First-principles data

Compound & Symmetry & Case & Theory & Remark & Result \\
\hline
Mo3Al & Pm-3n & B interstitial (B_i), most stable site, B next to 5 Mo and 2 Al, B taken from α-rhombohedral B & r2SCAN+rVV10 on rescaled r2SCAN geometries & not checked against measurements & solution energy without ZPE correction 2.53 eV \\
Pd2Si & P-62m & Ge at the Si position (Ge_Si), the lowest of the inequivalent sites & RPBE on r2SCAN geometries & not checked against measurements & dissolution energy of Ge with elemental bulk Ge and Si as reference states 0.36 eV \\
NbC & Fm-3m & Ge at the Nb position (Ge_Nb) & DFT (r2SCAN) & not checked against measurements & dissolution energy of Ge with elemental bulk Ge and Nb as reference states 4.79 eV \\
La2Si2O7 with an amorphous structure & - & one triplet O2 molecule, at one cell's lowest site, centred 2.67 Å from the nearest atom of the undisturbed glass, closest contact O to O 2.65 Å & r2SCAN+rVV10 & not checked against measurements; a learned potential made the glass; the search can miss sites where the gas takes an electron or reacts & solution energy (relative to the free gas, negative if bound) -0.15 eV; solution-energy zero-point correction ΔE_ZPE 0.04 eV \\
GeS2 with an amorphous structure & - & one Xe atom, at one cell's lowest site, centred 2.87 Å from the nearest atom of the undisturbed glass, closest contact Xe to S 3.55 Å & r2SCAN+rVV10 & not checked against measurements; a learned potential made the glass & solution energy (relative to the free gas, negative if bound) -0.01 eV; solution-energy zero-point correction ΔE_ZPE 0.01 eV \\
Ni3Al & Pm-3m & P trapped at a vacancy of Al, P next to 12 Ni, including the vacancy's formation, P taken from P2 gas, removed Al referred to the pure element & PBEsol on rescaled r2SCAN geometries & not checked against measurements; run without spin, though r2SCAN would give the crystal moments & solution energy without ZPE correction -0.92 eV; solution energy including r2SCAN zero-point energy -0.92 eV \\
an extra In atom in amorphous HfO2 & - & charge +2, Fermi level at mid-gap, mean over cells' lowest sites & DFT (r2SCAN) & not checked against measurements; a learned potential made the glass; charge or spin leaves the guest in some cells; the glass settled further in some cells & solution energy with bulk indium as the reference state 1.16 eV; formation energy with μ_In set to the energy of an isolated In atom -1.23 eV \\
interstitial W in a-SiCN:H with 21 at.% H & - & charge +4, Fermi level at mid-gap, mean over cells' lowest sites & HSE06 on r2SCAN geometries & not checked against measurements; the glass is a bond-switching model; the guest binds to a flaw of the glass in some cells; the glass settled further in some cells & formation energy with μ_W set to the energy of an isolated W atom -0.81 eV \\